{"compound": "germanium monosulfide", "space_group": "#63", "method": "r2SCAN+D4", "net magnetic moment [μB/atom]": 0.00}
{"compound": "TaIr₆InB", "space_group": "#216", "method": "r2SCAN meta-GGA", "net magnetic moment [μB/atom]": 0.00}
{"compound": "ScHf₂C₂", "space_group": "#164", "method": "r2SCAN+D4", "net magnetic moment [μB/atom]": 0.00}
{"compound": "alpha-copper(II) iodate", "method": "r2SCAN+U", "net magnetic moment [μB/atom]": 0.00}
{"compound": "Ca₂C₁₂HF", "space_group": "#187", "method": "r2SCAN meta-GGA", "net magnetic moment [μB/atom]": 0.00}
{"compound": "ZrTi₂O₆", "space_group": "#1", "method": "r2SCAN+rVV10", "net magnetic moment [μB/atom]": 0.00}
{"compound": "LiBaTe₂", "space_group": "#129", "method": "r2SCAN+rVV10", "net magnetic moment [μB/atom]": 0.00}
{"compound": "OsPTe", "space_group": "#14", "method": "r2SCAN+rVV10", "net magnetic moment [μB/atom]": 0.00}
{"compound": "NaSc₂Se₃", "space_group": "#164", "method": "r2SCAN meta-GGA", "net magnetic moment [μB/atom]": 0.00}
{"compound": "scandium tantalate", "space_group": "#88", "method": "r2SCANh", "net magnetic moment [μB/atom]": 0.00}
{"compound": "La₄Ge₃", "space_group": "#220", "method": "HSE06 hybrid DFT", "net magnetic moment [μB/atom]": 0.00}
{"compound": "SrOs₄B₄", "space_group": "#86", "method": "r2SCAN meta-GGA", "net magnetic moment [μB/atom]": 0.00}
{"compound": "zinc telluride", "space_group": "#63", "method": "r2SCAN+rVV10", "net magnetic moment [μB/atom]": 0.00}
{"compound": "SrCa₃BiTe₃", "space_group": "#221", "method": "r2SCAN meta-GGA", "net magnetic moment [μB/atom]": 0.00}
{"compound": "Rb₂TiAl₂P₄", "space_group": "#132", "method": "r2SCAN+rVV10", "net magnetic moment [μB/atom]": 0.00}
{"compound": "Cr₃GeB₄", "space_group": "#47", "method": "DFT (PBEsol)", "net magnetic moment [μB/atom]": 0.00}
{"compound": "Mg6NbO8", "space_group": "Pmma", "method": "r2SCAN meta-GGA", "net magnetic moment [μB/atom]": 0.00}
{"compound": "HgWSe₂", "space_group": "#187", "method": "HSE06+D3", "net magnetic moment [μB/atom]": 0.00}
{"compound": "K₈TaMo₇O₂₄", "space_group": "#123", "method": "r2SCAN meta-GGA", "remark": "the magnetic order is undecided", "net magnetic moment [μB/atom]": 0.01}
{"compound": "BaCu₁₄O₈", "space_group": "#22", "method": "r2SCAN+U", "net magnetic moment [μB/atom]": 0.00}
{"compound": "RbNaSnSbBr", "space_group": "#160", "method": "HSE06+D3", "net magnetic moment [μB/atom]": 0.00}
{"compound": "LaSmZr₂O₇", "space_group": "#74", "method": "r2SCAN meta-GGA", "remark": "4f moments left out", "net magnetic moment [μB/atom]": 0.00}
{"compound": "AgCuZnAlSe₄", "space_group": "#156", "method": "r2SCAN+rVV10", "net magnetic moment [μB/atom]": 0.00}
{"compound": "BiCuO₂", "space_group": "#11", "method": "r2SCAN meta-GGA", "net magnetic moment [μB/atom]": 0.00}